Calculated properties

DFT-r2SCAN run on CuAu-I-type MnPd finished: relative change in cell parameter a (%) for a relative volume change of 1% = 0.40, percent change in lattice parameter c per 1% change in volume = 0.20
r2SCAN + spin-orbit coupling run on monoclinic NaSbP2S6 (P2_1), holes in the valence band finished: peak thermoelectric power factor per relaxation time at 300 K = 5.7 ×10¹⁰ W/(m K² s), peak thermoelectric power factor per relaxation time at 600 K = 10 ×10¹⁰ W/(m K² s), peak thermoelectric power factor per relaxation time at 900 K = 13 ×10¹⁰ W/(m K² s)